IrCuAl2 (Cmme, orthorhombic)
functional: HSE12+SOC
calculated band gap: 0.0 eV